First-principles data

With r2SCAN+rVV10 with HSE06 band edges, we obtain for orthorhombic CaMnO3(100) deposited on monoclinic InTaO4(110) a hole barrier from the film into the substrate of 0.37 eV and an electron barrier from the substrate into the film of -3.08 eV.
With r2SCAN+rVV10 with HSE06 band edges, we obtain for orthorhombic P(010) covered by monoclinic ZrTe3(10-1) (remark: this method failed a lab check: a barrier's change between two metals on one substrate) an electron barrier height of 0.27 eV and a hole barrier height of 0.12 eV.
Calculations on P-3m1 SrZn2As2(0001) on P63/mmc MoS2(0001) with r2SCAN+rVV10 yield a W_sep of 0.39 J m-2, a minimum atom–atom distance between film and substrate of 2.77 angstrom and an interface dipole Δ of 0.04 eV.
With r2SCAN meta-GGA, we obtain for crystalline Rh/a-HfSiO4 (remark: a learned potential made the glass; this method failed its lab check) an effective work function of the metal on the dielectric of 5.121 eV.
With r2SCAN with HSE06 band edges, we obtain for largely disordered LaW/a-Al2O3, with 2 O/nm² at the interface (remark: a learned potential made the glass; doubtful) a hole barrier height of 5.325 eV.
With r2SCAN+rVV10, we obtain for monoclinic La2Si2O7(001) deposited on cubic Pt(100) (remark: this method missed its lab check) an out-of-plane ε_∞ of the film of 3.27.
Calculations on amorphous SiO2/largely crystalline HfO2 with an oxide layer of 50% Tm and 50% Y with r2SCAN with HSE06's opening (remark: a learned potential made the glass; 4f levels left out) yield a calculated slab bandgap of 4.985 eV.
Calculations on P-3m1 PdTe2(0001) on R-3m CuInO2(11-20) with r2SCAN+rVV10 (remark: this method failed a lab check: work of separation) yield a W_sep of 0.81 J m-2.
With HSE06 with spin–orbit coupling, we obtain for the Al0.375Ga0.625P0.0625Sb0.9375/CdSe heterojunction, pseudomorphic on InAs(110) (remark: this method failed a lab check: barrier for electrons) an electron barrier from the first layer into the second layer of -1.012 eV.
Calculations on hexagonal AgCoO2(0001) deposited on monoclinic ScAl3N4(010) [wurtzite (11-20)] with r2SCAN+rVV10 yield a W_sep of 2.05 J m-2, a minimum atom–atom distance between film and substrate of 2.06 angstrom and an interface dipole Δ of 1.26 eV.
With HSE06 with spin–orbit coupling, we obtain for the GaN/Al0.5Ga0.5N heterojunction, pseudomorphic on Al0.1875Ga0.8125N(0001) an electron barrier from the first layer into the second layer of 0.570 eV, a calculated E_g(first layer) of 3.251 eV and a calculated E_g(second layer) of 4.202 eV.
With r2SCAN+rVV10, we obtain for a film of Cu(111) on rutile-structured SnO2(110) (remark: this method failed a lab check: a work of adhesion's change between two substrates) a W_sep of 1.70 J m-2, a work of adhesion W_ad (at most 2γ_metal) of 1.70 J m-2 and a contact angle θ of 95 degrees.
With r2SCAN+rVV10, we obtain for P4/mbm YB4(110) on C2/m CuAl(10-1) a W_sep of 3.45 J m-2, a minimum atom–atom distance between film and substrate of 2.26 angstrom and a V_CPD of -1.49 eV.
With r2SCAN+rVV10, we obtain for R-3m KErS2(0001) on R3m InSe(0001) a W_sep of 0.24 J m-2, a minimum atom–atom distance between film and substrate of 3.52 angstrom and an interface dipole Δ of -1.99 eV.
Calculations on an YZn/c-BN(001) Schottky contact with r2SCAN with HSE06 band edges (remark: this method failed its lab check) yield an electron barrier height of 3.19 eV and a hole barrier height of 2.59 eV.
With r2SCAN meta-GGA, we obtain for crystalline Cr3Ir/a-Al2O3 (remark: a learned potential made the glass) a vacuum WF of the gate electrode with the dielectric removed of 4.708 eV and a rigid work of separation of 2.616 J m-2.
With r2SCAN+rVV10, we obtain for P21/m TiS3(001) on F-43m InP(110) a W_sep of 0.29 J m-2, a minimum atom–atom distance between film and substrate of 3.33 angstrom and an interface dipole Δ of -0.08 eV.
With r2SCAN meta-GGA, we obtain for crystalline Cu3Pt/a-HfO2, with 4.5 O/nm² at the interface (remark: a learned potential made the glass) a vacuum WF of the gate electrode with the dielectric removed of 6.293 eV and a rigid work of separation of 2.364 J m-2.
Calculations on Ba0.5Sr0.5HfO3/BiScO3 on BaSnO3(001) with a dielectric-dependent hybrid with spin–orbit coupling (remark: this method failed a lab check: barrier for electrons) yield an electron barrier from the first layer into the second layer of -1.577 eV.
Calculations on P6/mmm TaB2(0001) on P-4m2 AlGaAs2(112) [zincblende (110)] with r2SCAN+rVV10 with HSE06 band edges (remark: this method failed a lab check: a barrier's change between two metals on one substrate) yield an electron barrier height of 0.47 eV and a hole barrier height of 1.28 eV.
Calculations on the GaAs0.0625P0.6875Sb0.25/Al0.5Ga0.5As0.8125P0.1875 heterojunction, pseudomorphic on In0.3125Al0.6875P(110) with HSE06 with spin–orbit coupling yield an electron barrier from the first layer into the second layer of -0.058 eV, a hole barrier from the first layer into the second layer of 0.438 eV, a calculated E_g(first layer) of 1.539 eV and a calculated E_g(second layer) of 1.919 eV.
Calculations on cubic AlAs(111)A covered by cubic Ir(111) with r2SCAN+rVV10 with HSE06 band edges (remark: this method failed a lab check: a barrier's change between two metals on one substrate) yield an electron barrier height of 1.32 eV and a hole barrier height of 0.66 eV.
Calculations on cubic Ta(110) deposited on trigonal TiTe2(0001) with r2SCAN+rVV10 yield a W_sep of 1.87 J m-2, a minimum atom–atom distance between film and substrate of 2.76 angstrom and a V_CPD of -0.05 eV.
With r2SCAN+rVV10 with HSE06 band edges, we obtain for orthorhombic GeS(001) deposited on cubic Gd3Ga5O12(110) (remark: 4f levels left out) a hole barrier from the film into the substrate of 3.33 eV and an electron barrier from the substrate into the film of -0.18 eV.